First-principles data

Calculations on the (10-10) surface of Sc2Rh4ZnSn [R-3m] (3.8 Å film) with optPBE-vdW yield a density of electronic states g(E) within roughly 0.2 eV on either side of the Fermi level of 0.459 states/eV per atom.

With HSE06, we obtain for Cu₂Au₁₃(100) [No. 2] (thickness t = 9.9 Å) a density of electronic states g(E) within roughly 0.2 eV on either side of the Fermi level of 0.249 states/eV per atom.

Calculations on PdCo₅ [No. 123] with PBEsol yield a density of electronic states g(E) within roughly 0.2 eV on either side of the Fermi level of 1.128 states/eV per atom, a spin polarization near E_F of -72.88 %, a Hill shear modulus of 102.2 GPa, an isotropic Young's modulus in the Voigt–Reuss–Hill (VRH) scheme of 266.9 GPa, a C11 of 394.9 GPa and a C12 of 95.12 GPa.

With BEEF-vdW, we obtain for Ga₂ZnCuLa(100) [No. 119] (thickness t = 4.3 Å) a density of electronic states g(E) within roughly 0.2 eV on either side of the Fermi level of 0.842 states/eV per atom.

Calculations on the (11-20) surface of Hf4BiAsP2 [P-6m2] (9.3 Å film) with r2SCAN yield a density of electronic states g(E) within roughly 0.2 eV on either side of the Fermi level of 0.360 states/eV per atom.

Calculations on Co₂YGe₂ [No. 139] with r²SCAN+rVV10 yield a density of electronic states g(E) within roughly 0.2 eV on either side of the Fermi level of 0.503 states/eV per atom.

With LDA, we obtain for a (100)-oriented slab of SnHfSc (thickness ≈ 8 Å, indexed as {110} in the underlying tetragonal cell) a density of electronic states g(E) within roughly 0.2 eV on either side of the Fermi level of 0.991 states/eV per atom.

With r2SCAN, we obtain for RhMo₂V₃(110) [No. 123] (thickness t = 4.3 Å) a density of electronic states g(E) within roughly 0.2 eV on either side of the Fermi level of 1.242 states/eV per atom.